Mg4AsI5 (P-62m) | PBE0 | computed direct gap E_g,dir 2.824 eV